| Compound | Space group | Case | Functional | Remark | Result |
|---|---|---|---|---|---|
| sapphire (Al2O3) | - | substitutional Ru impurity at the Al site, net spin 1 μB at charge -4 and 0 μB at charge -5 | DD-r²SCAN | one charge is never the lowest (negative U); an unsure charge correction | configuration coordinate displacement ΔQ for the -4/-5 transition 1.93 amu^½ Å; max. atomic displacement, -4/-5 0.21 Å |
| m-HfO2 | - | Ti in an interstitial position, net spin 1 μB at charge +3 and 0 μB at charge +2 | r2SCAN meta-GGA | the spin is unsure | configuration coordinate displacement ΔQ for the +3/+2 transition 2.93 amu^½ Å; max. atomic displacement, +3/+2 0.22 Å |
| alpha-quartz SiO2 | P3221 | native O interstitial, net spin 1 μB at charge -1 and 0 μB at charge -2, in a metastable form at charge -2 | HISS | - | configuration coordinate displacement ΔQ for the -1/-2 transition 3.76 amu^½ Å; max. atomic displacement, -1/-2 0.53 Å |
| 4H-SiC | - | vacancy–As complex (V_C–As_Si), on the hexagonal site of C and the hexagonal site of Si, net spin 1 μB at charge +2 and 0 μB at charge +1 | DD-r²SCAN | - | configuration coordinate displacement ΔQ for the +2/+1 transition 1.42 amu^½ Å; max. atomic displacement, +2/+1 0.13 Å |
| β-Si3N4 | P63/m | substitutional Sb impurity at the N site, on the N site with 3 Si neighbours at a mean 1.74 Å, net spin 0 μB at charge -2 and 1 μB at charge -3 | DD-r²SCAN | it has rearranged away from the named sites; one charge is never the lowest (negative U) | configuration coordinate displacement ΔQ for the -2/-3 transition 4.79 amu^½ Å; max. atomic displacement, -2/-3 0.37 Å |
| diamond cubic Si | - | Cl substitutional, net spin 1 μB at charge +2 and 0 μB at charge +1 | r2SCAN meta-GGA | the spin is unsure; may be a broken-symmetry spin state; one charge would lose its carrier to a band | configuration coordinate displacement ΔQ for the +2/+1 transition 1.18 amu^½ Å; max. atomic displacement, +2/+1 0.16 Å |
| diamond-cubic Ge | - | Bi–vacancy pair (V_Ge–Bi_Ge), net spin 1 μB at charge -2 and 0 μB at charge -3 | r2SCAN meta-GGA | depends on the cell's size; one charge would lose its carrier to a band | configuration coordinate displacement ΔQ for the -2/-3 transition 1.22 amu^½ Å; max. atomic displacement, -2/-3 0.05 Å |